DFT results

Formula; Symmetry; Case; Functional; Remark; Formation energy [eV]
MoNbTa2Se8; P-6m2; neutral Se vacancy (V_Se) (site 2 of 4), 36-atom cell, chemical potentials of the pure elements; PET-OMat-S (machine-learned potential); doubtful: it includes the strain energy of another functional's geometry; 2.95
InRh2Nb2Sb; I-42d; neutral Nb vacancy (V_Nb), 24-atom cell, chemical potentials of the pure elements; DFT-r2SCAN; -; 3.38
InNiNb4C2; P-6m2; neutral native Nb interstitial (Nb_i), 32-atom cell, chemical potentials of the pure elements; DFT-PBEsol; -; 7.55
AgPt3La2Si4; P-4m2; neutral Si vacancy (V_Si) (site 1 of 3), 40-atom cell, chemical potentials of the pure elements; DFT-r2SCAN; -; 1.78
Cr2ZnTe4; Fd-3m; neutral Zn antisite on the Cr site (Zn_Cr), 28-atom cell, chemical potentials of the pure elements; DFT-HSE06; doubtful: it includes the strain energy of another functional's geometry; 1.20
PbSn3Se4; Cmmm; neutral Pb vacancy, 32-atom cell, from the pure elements; OFR2; doubtful: it includes the strain energy of another functional's geometry; 1.54
Ti3Ta2C5; R-3m; neutral C vacancy (V_C) (next to 3 Ta and 3 Ti), 40-atom cell, chemical potentials of the pure elements; PET-MAD-S 1.6 (machine-learned potential); -; 1.08
La2Pt3IrSn4; C222; neutral Sn vacancy (site 1 of 3), 30-atom cell, from the pure elements; DFT-PBEsol; -; 2.23
IrAsTe; P21/c; neutral Ir vacancy (V_Ir), 24-atom cell, chemical potentials of the pure elements; optB88-vdW; doubtful: it includes the strain energy of another functional's geometry; 2.50
Pb7S4Se3; C2/m; neutral S vacancy (V_S) (site 2 of 2), 42-atom cell, chemical potentials of the pure elements; DFT-r2SCAN; -; 2.51
Pt2SnTiS8; P2/m; neutral S antisite on the Pt site (S_Pt) (site 2 of 2), 24-atom cell, chemical potentials of the pure elements; SCAN+rVV10; doubtful: it includes the strain energy of another functional's geometry; 3.14
Sc2VRh5B2; P4/mbm; neutral Rh-on-V antisite, 40-atom cell, from the pure elements; DFT-PBEsol; -; 0.70
Zr7TiN8; P4/mmm; neutral H interstitial, 32-atom cell, from the pure elements; DFT-PBEsol; -; 1.37
In2ZnGeO6; C2/m; neutral Ge antisite on the In site (Ge_In), 40-atom cell, chemical potentials of the pure elements; DFT (LDA); doubtful: it includes the strain energy of another functional's geometry; 1.12
Zn2HgS2Te; P3m1; neutral S antisite on the Te site (S_Te), 24-atom cell, chemical potentials of the pure elements; PET-OMat-S (machine-learned potential); -; -0.64
WSeS; P-6m2; neutral S vacancy (V_S), 24-atom cell, chemical potentials of the pure elements; r2SCAN+rVV10; -; 3.79
Zr2Hf3CN4; R3m; neutral Zr vacancy (V_Zr) (site 1 of 2), 30-atom cell, chemical potentials of the pure elements; r2SCAN+SOC; doubtful: it includes the strain energy of another functional's geometry; 2.54
SnZn2La5; I4/mcm; neutral Sn antisite on the Zn site (Sn_Zn), 32-atom cell, chemical potentials of the pure elements; DFT-r2SCAN; -; -1.45
Al7GaN8; Amm2; neutral N vacancy (V_N) (site 1 of 6), 48-atom cell, chemical potentials of the pure elements; DFT-PBEsol; -; 4.55
Ir3La7; P63mc; neutral La vacancy (V_La) (site 1 of 3), Ir-rich limit, 40-atom supercell; OFR2; doubtful: it includes the strain energy of another functional's geometry; 1.84
Al3ZrHf12; P4/mmm; neutral C in an interstitial position (C_i), 32-atom cell, chemical potentials of the pure elements; MACE-MPA-0 (machine-learned potential); -; -0.99
GaIn5Se6; P3m1; neutral In vacancy (V_In) (site 2 of 5), 36-atom cell, chemical potentials of the pure elements; PET-OMAD-S+D3(BJ) (machine-learned potential); -; 2.13
CdMgSe2; P3m1; neutral Se vacancy (V_Se) (site 6 of 6), 48-atom cell, chemical potentials of the pure elements; DFT-r2SCAN; -; 4.63
AlGaNP; Pmn21; neutral Ga antisite on the P site (Ga_P), 32-atom cell, chemical potentials of the pure elements; PET-OMat-S+D3(BJ) (machine-learned potential); -; 2.58
NaLiNb2Se4; P-3m1; neutral Nb interstitial, 32-atom cell, from the pure elements; DFT-HSE06; doubtful: it includes the strain energy of another functional's geometry; 4.18
Al2Ga6NP7; Pm; neutral H in an interstitial position (H_i), 32-atom cell, chemical potentials of the pure elements; DFT-r2SCAN; -; 0.13
AlIn6P4As3; Cm; neutral Al antisite on the As site (Al_As) (site 1 of 3), 42-atom cell, chemical potentials of the pure elements; DFT-r2SCAN; -; 2.67
ScSb3Se6; P1; neutral Sc antisite on the Sb site (Sc_Sb) (site 3 of 3), 30-atom cell, chemical potentials of the pure elements; PET-OMat-S+D3(BJ) (machine-learned potential); -; -3.55
Al3Cu2PdZr3; P31m; neutral Zr antisite on the Al site (Zr_Al), 27-atom cell, chemical potentials of the pure elements; DFT-PBEsol; -; 2.04
Cr2Zr3N5; C2/m; neutral Cr vacancy (V_Cr), 30-atom cell, chemical potentials of the pure elements; DFT-HSE06; doubtful: it includes the strain energy of another functional's geometry; 0.06
Ga3AuNi4; P4/mmm; neutral Ni vacancy (V_Ni), 32-atom cell, chemical potentials of the pure elements; DFT-PBEsol; -; 0.49
YAsTe; P4/nmm; neutral Te vacancy, 48-atom cell, from the pure elements; SevenNet-l3i5 (machine-learned potential); -; 1.28